Task: estimate the BEEF-vdW result for a (001)-oriented surface of Co2 Sc3 Zr2 (C2/m) (22.3 Å film) (remark: doubtful: it includes the strain energy of another functional's geometry).
Answer: surface energy 1.51 J/m^2

Q: What does HSE06 give for a (100)-oriented surface of Hf1 S8 Sn2 Zr1 (I$\bar{4}$m2) (4.2 Å film)?
A: The ionization potential is 6.41 eV.

Task: estimate the PBEsol+DMFT result for a (10$\bar{1}$1)-oriented surface of Co1 Ir1 (R$\bar{3}$m) (9.1 Å film) (remark: doubtful: the cells may differ in a second way, such as a distortion that only some of them made, so their differences needn't come from the stated change).
Answer: maximum dynamically screened moment of a d shell in the paramagnetic state 1.329 μB, max. d-shell μ$_{inst}$ 1.810 μB and effective mass enhancement 2.316

Q: What does PBEsol give for a neutral titanium-site vacancy in In3 Ir1 Rh1 Ti3 (P$\bar{6}$) (24-atom cell, from the pure elements)?
A: The formation energy E$_{f}$ is 2.63 eV.

Task: estimate the PET-OMat-S (machine-learned potential) result for Al2 Cd1 Cu4 Te8 Zn1 (Amm2).
Answer: incompressibility 48 GPa

Task: estimate the vdW-DF2 result for a (010)-oriented surface of Co5 Cr1 (Cm) (6.2 Å film) (remark: doubtful: the cells may be in different spin or electronic states, so their differences needn't come from the stated change).
Answer: magnetic moment 1.06 Bohr magnetons per atom

Q: What does optB86b-vdW give for gold incorporated on the platinum sublattice in Cu5 Ni3 Pt2 (P$\bar{6}$m2) (25% Au)?
A: The density of states N(E) averaged over approximately E$_{F}$ ± 0.4 eV is 0.967 states/eV per atom and the maximum spin magnetic moment on a single atom is 0.194 μB.

Task: estimate the PBEsol result for As2 N1 O2 P1 Th4 (Pm).
Answer: formation energy -2.03 eV/atom

Q: What does PBEsol give for Ni3 Si4 Ti2 (Cmce)?
A: The Debye temperature Θ$_{D}$ from the average sound velocity is 545.5 K.

Q: What does LDA give for the neutral boron interstitial in La1 Mn1 N1 Si1 (P4/nmm) (32-atom cell)?
A: The density of states N(E) averaged over approximately E$_{F}$ ± 0.4 eV is 0.538 states/eV per atom, the spin polarization near E$_{F}$ is 20.37 %, the total spin moment m$_{s}$ of the cell is 9.127 μB and the maximum spin magnetic moment on a single atom is 1.473 μB.

Q: What does r²SCAN give for the (100) surface of LaNiAgSi2 (P4/nmm) (8.3 Å film)?
A: The mean nearest-neighbor separation is 2.520 Å, the slab thickness between the outermost nuclei is 6.383 Å and the minimum atomic pair distance r$_{min}$ is 2.258 Å.

Task: estimate the HSEsol result for neutral antisite silver on the chromium sublattice in Ag7 Cr1 (Fm$\bar{3}$m) (32-atom cell).
Answer: density of states N(E) averaged over approximately E$_{F}$ ± 0.4 eV 0.252 states/eV per atom, spin polarization near E$_{F}$ -4.93 %, total spin moment m$_{s}$ of the cell 13.77 μB and maximum spin magnetic moment on a single atom 4.260 μB